compound; symmetry; system; theory; remark; result
cubic scandium trialuminide (Al₃Sc); #221; indium replacing scandium; RPBE; not checked against measurements; "formation energy relative to the most stable In site in the extreme Al-rich limit, where a native defect has zero formation energy 0.49 eV; formation energy relative to the most stable In site in the extreme Sc-rich limit, where a native defect has zero formation energy 3.46 eV; ΔE_f relative to the most stable In site (midpoint chemical potentials) 1.97 eV"
tetragonal copper dialuminide (CuAl₂); #140; indium replacing copper; RPBE; not checked against measurements; "formation energy relative to the most stable In site in the extreme Cu-rich limit, where a native defect has zero formation energy 1.66 eV; formation energy relative to the most stable In site in the extreme Al-rich limit, where a native defect has zero formation energy 0.53 eV; ΔE_f relative to the most stable In site (midpoint chemical potentials) 1.09 eV"
cubic cobalt monosilicide (CoSi); #198; indium replacing cobalt; RPBE; "not checked against measurements; may not be converged with the cell's size"; "formation energy relative to the most stable In site in the extreme Co-rich limit, where a native defect has zero formation energy 3.73 eV; formation energy relative to the most stable In site in the extreme Si-rich limit, where a native defect has zero formation energy 0.28 eV; ΔE_f relative to the most stable In site (midpoint chemical potentials) 2.00 eV"
cubic nickel monoaluminide (NiAl); #221; indium replacing aluminum; r²SCAN; not checked against measurements; "formation energy relative to the most stable In site in the extreme Ni-rich limit, where a native defect has zero formation energy 0.00 eV; formation energy relative to the most stable In site in the extreme Al-rich limit, where a native defect has zero formation energy 0.00 eV; ΔE_f relative to the most stable In site (midpoint chemical potentials) 0.00 eV"
cubic ruthenium aluminide (RuAl); #221; indium replacing ruthenium; r²SCAN; not checked against measurements; "formation energy relative to the most stable In site in the extreme Ru-rich limit, where a native defect has zero formation energy 0.79 eV; formation energy relative to the most stable In site in the extreme Al-rich limit, where a native defect has zero formation energy 0.00 eV; ΔE_f relative to the most stable In site (midpoint chemical potentials) 0.00 eV"
cubic cobalt disilicide (CoSi₂); #225; indium replacing silicon; RPBE; not checked against measurements; "formation energy relative to the most stable In site in the extreme Co-rich limit, where a native defect has zero formation energy 0.00 eV; formation energy relative to the most stable In site in the extreme Si-rich limit, where a native defect has zero formation energy 0.00 eV; ΔE_f relative to the most stable In site (midpoint chemical potentials) 0.00 eV"